{"formula": "α-Al2O3(0001), chlorinated, 5.1 terminal Cl plus 5.1 bridging OH per nm²", "case": "reaction O-H* + AlMe2(OiPr) → O-AlMe(OiPr)* + CH4 (first ligand exchange), 1.37 nm² cell", "xc": "r²SCAN+rVV10", "remark": "not checked against measurements", "adsorption energy prior to reaction, negative for binding [eV]": -1.40, "reaction energy from separated reactants to separated products [eV]": -2.35, "reaction energy for the lowest-energy site found, between separated reactants and separated products [eV]": -2.80, "reaction energy to the adsorbed product state, referenced to the separated reactants, before desorption [eV]": -2.45, "energy cost of desorbing the gaseous product from the surface [eV]": 0.10}
{"formula": "non-crystalline HfF4", "case": "ligand transfer F* + SOCl2 → Cl* + SOFCl, which hands Cl to a top Hf atom (originally bonded to 6 F), 1.39 nm² cell", "xc": "rev-vdW-DF2//r²SCAN+rVV10", "remark": "not checked against measurements; one site of one small amorphous model", "pre-reaction adsorption energy, negative for a bound state [eV]": -0.78, "reaction energy from the separated reactants to the separated products [eV]": 0.23, "reaction energy to the adsorbed products, referenced to the separated reactants, excluding desorption [eV]": -0.11, "desorption energy of the gaseous reaction product [eV]": 0.34}